r²SCAN + Boltzmann transport with electron-phonon scattering run on Ni2In3 intermetallic (space group P-3m1, trigonal) (remark: this method missed its lab check) finished: ρ_ph along the a axis at 295 K = 6.37 micro-ohm cm, c-axis phonon-limited resistivity at 295 K = 9.38 micro-ohm cm, phonon-limited electrical resistivity at 295 K from the direction-averaged conductivity = 7.14 micro-ohm cm, electron mean free path λ at 295 K, from the ρλ product and the phonon-limited resistivity = 20.5 nm
RPBE + Boltzmann transport with electron-phonon scattering run on MgIn3 intermetallic (space group Pm-3m, cubic) (remark: the same calculation in r2SCAN missed its lab check) finished: resistivity due to electron-phonon scattering at 295 K = 9.51 micro-ohm cm, electron mean free path λ at 295 K, from the ρλ product and the phonon-limited resistivity = 10.3 nm
PBEsol + Boltzmann transport run on scandium nickel silicide ScNi2Si2 (space group I4/mmm, tetragonal) (remark: the same calculation in r2SCAN missed its lab check) finished: ρ_ph along the a axis at 295 K = 19.7 micro-ohm cm, c-axis phonon-limited resistivity at 295 K = 10.5 micro-ohm cm, average electrical resistivity over crystal directions at 295 K, phonon scattering only = 15.3 micro-ohm cm
r²SCAN + SOC + Boltzmann transport run on Nb (space group Im-3m, cubic) (remark: the phonons aren't converged; the mean free path is too short for Boltzmann transport to be reliable) finished: resistivity due to electron-phonon scattering at 295 K = 19.5 micro-ohm cm, resistivity due to electron-phonon scattering at 373 K = 24.9 micro-ohm cm, resistivity due to electron-phonon scattering at 673 K = 44.1 micro-ohm cm
r²SCAN + Boltzmann transport with electron-phonon scattering run on L21 ScAu2In (remark: this method missed its lab check; the phonons aren't converged) finished: resistivity due to electron-phonon scattering at 295 K = 23.1 micro-ohm cm, electron mean free path λ at 295 K, from the ρλ product and the phonon-limited resistivity = 4.82 nm
PBEsol + Boltzmann transport run on fcc Au finished: resistivity due to electron-phonon scattering at 295 K = 2.35 micro-ohm cm, resistivity due to electron-phonon scattering at 373 K = 2.99 micro-ohm cm, resistivity due to electron-phonon scattering at 673 K = 5.43 micro-ohm cm
r²SCAN + SOC + Boltzmann transport run on L12 Mg3In (remark: the same calculation in r2SCAN missed its lab check) finished: resistivity due to electron-phonon scattering at 295 K = 6.35 micro-ohm cm, resistivity due to electron-phonon scattering at 373 K = 8.13 micro-ohm cm, resistivity due to electron-phonon scattering at 673 K = 14.9 micro-ohm cm
r²SCAN + Boltzmann transport with electron-phonon scattering run on hafnium nickel phosphide Hf2NiP (space group P21/m, monoclinic), b is the shortest and c the longest lattice vector (remark: this method missed its lab check) finished: phonon-limited electrical resistivity at 295 K from the direction-averaged conductivity = 37.7 micro-ohm cm, electron mean free path λ at 295 K, from the ρλ product and the phonon-limited resistivity = 4.67 nm
PBEsol + Boltzmann transport run on LuRu intermetallic (space group Pm-3m, cubic) (remark: the same calculation in r2SCAN missed its lab check) finished: resistivity due to electron-phonon scattering at 295 K = 9.14 micro-ohm cm, resistivity due to electron-phonon scattering at 373 K = 11.4 micro-ohm cm, resistivity due to electron-phonon scattering at 673 K = 18.6 micro-ohm cm
RPBE + Boltzmann transport with electron-phonon scattering run on C11b Ti2Pd (remark: the same calculation in r2SCAN missed its lab check) finished: ρ_ph along the a axis at 295 K = 15.2 micro-ohm cm, c-axis phonon-limited resistivity at 295 K = 20.0 micro-ohm cm, phonon-limited electrical resistivity at 295 K from the direction-averaged conductivity = 16.5 micro-ohm cm, electron mean free path λ at 295 K, from the ρλ product and the phonon-limited resistivity = 6.95 nm
r²SCAN + Boltzmann transport with electron-phonon scattering run on NaHg2 intermetallic (space group P6/mmm, hexagonal) (remark: this method missed its lab check; the lattice has imaginary phonons at 295 K in one or more functionals) finished: ρ_ph along the a axis at 295 K = 24.2 micro-ohm cm, c-axis phonon-limited resistivity at 295 K = 19.8 micro-ohm cm, phonon-limited electrical resistivity at 295 K from the direction-averaged conductivity = 22.6 micro-ohm cm, electron mean free path λ at 295 K, from the ρλ product and the phonon-limited resistivity = 6.00 nm
RPBE + Boltzmann transport run on B2 RuAl (space group Pm-3m, cubic) (remark: the same calculation in r2SCAN missed its lab check) finished: resistivity due to electron-phonon scattering at 295 K = 7.25 micro-ohm cm, resistivity due to electron-phonon scattering at 373 K = 9.37 micro-ohm cm, resistivity due to electron-phonon scattering at 673 K = 17.3 micro-ohm cm